Calculated properties

VB3 (space group No. 12), C atom occupying a B lattice site (C_{B}) (4-fold site), substituted fraction x = 1/18 by DFT (r2SCAN) → N(E) within ~0.4 eV of EF 0.151 states/eV per atom
Pt3Cu4 (space group No. 139), (001) slab, 12.1 Å thick film by optB88-vdW → work function 5.90 eV
AgAuCuSn (space group No. 11), (001) slab, 10.4 Å thick film by r2SCAN+SOC → N(E) within ~0.2 eV of EF 0.303 states/eV per atom
Pb4SnS2Se3 (space group Cm), (010) surface, 6.4 Å film by DFT-PBEsol → specific surface energy 0.50 J m-2
CuAlS2 (space group P-4m2) by DFT (LDA) → calculated max. energy gap near EF 1.377 eV, calculated HOMO-LUMO gap 1.377 eV [experiment: CuAlS2 (chalcopyrite, I-42d): band gap 3.49 eV (300 K, direct, electroreflectance)]
Sr6Pt2Au (space group No. 162), (11-20) slab, 11.1 Å thick film by PET-OMat-S (machine-learned potential) → specific surface energy 0.46 J m-2
Ta2MoZn2 (space group No. 127) by SG4 → calculated band gap 0.00 eV
BaCuAlSi2 (space group No. 119), Zn atom occupying a Si lattice site (ZnSi), substituted fraction x = 1/10 by OFR2 (remark: doubtful: it includes the strain energy of another functional's geometry) → substitutional energy 0.04 eV
YTaGe (space group I4/mmm), Nb substituting for Ta, 1 in 10 by DFT (r2SCAN) → N(E) within ~0.4 eV of EF 0.813 states/eV per atom
Fe5CoPt4 (space group No. 47), Pd atom occupying a Co lattice site (PdCo), substituted fraction x = 1/4 by r2SCAN+rVV10 → N(E) within ~0.4 eV of EF 0.652 states/eV per atom, spin polarization near EF -61.98 %, total spin moment per cell 75.08 Bohr magnetons, max. atomic spin moment ms 3.312 Bohr magnetons
TaIrO4 (space group No. 12) by MS0 → calculated lowest direct bandgap 1.425 eV
Ni9Zn2Sb (space group No. 123), As atom occupying a Sb lattice site (AsSb), substituted fraction x = 1/4 by optPBE-vdW (remark: doubtful: it includes the strain energy of another functional's geometry) → substitutional energy -0.10 eV
ScHfNi (space group No. 62) by PET-OMat-S (machine-learned potential) → E_form -0.37 eV atom⁻¹
SrNiSnGe2 (space group I4mm), neutral Sn-on-Ge antisite, 25-atom cell, from the pure elements by DFT (r2SCAN) → formation energy 0.12 eV
CaSc2Pd2 (space group No. 127), (100) slab, 7.8 Å thick film by HISS → N(E) within ~0.2 eV of EF 0.669 states/eV per atom
SrSnS2 (space group P21/m), (100) surface, 8.4 Å film by r2SCAN+D3(BJ)-ATM → VBM depth below vacuum 4.56 eV
FeIr5 (space group No. 8), (010) slab, 4.1 Å thick film by HSE12s → calculated band gap 0.00 eV
CoPtNi6 (space group No. 187) by hybrid DFT (HSE06) (remark: doubtful: the cells may be in different spin or electronic states, so their differences needn't come from the stated change) → N(E) within ~0.4 eV of EF 0.371 states/eV per atom, spin polarization near EF -40.21 %, max. atomic spin moment ms 2.301 Bohr magnetons
LaRuSi2 (space group P21/m) by hybrid DFT (HSE06) → calculated band gap 0.00 eV
Mn2FePtNiPd7 (space group Cm) by DFT (r2SCAN) → N(E) within ~0.4 eV of EF 0.614 states/eV per atom, spin polarization near EF -34.82 %, max. atomic spin moment ms 4.173 Bohr magnetons, mixing enthalpy with respect to Cm Mn2FePtNi8 and Cm Mn2FePtPd8 11.22 meV atom⁻¹
YZrCo2 (space group No. 123) by r2SCAN-L → N(E) within ~0.2 eV of EF 0.471 states/eV per atom, spin polarization near EF 46.92 %, max. atomic spin moment ms 1.010 Bohr magnetons
LiNbCoAl (space group No. 216), Ta atom occupying a Nb lattice site (TaNb), substituted fraction x = 1/16 by DFT (r2SCAN) → lattice parameter along the a axis 5.917 angstrom, average bond length at the dopant site (8 nearest neighbors) 2.563 angstrom, atomic volume change ΔΩ/Ω0 -0.053 %
MgAg3Ga3 (space group No. 148), neutral Ag vacancy (VAg), supercell size: 28 atoms, reference: pure elements by DFT-PBEsol → formation energy 0.50 eV
Zr2NiAsP (space group No. 194), (11-20) slab, 3.8 Å thick film by DFT (r2SCAN) → average nearest-neighbor distance 2.474 angstrom, distance between the top and bottom atomic planes of the slab 2.348 angstrom, min. internuclear distance 2.323 angstrom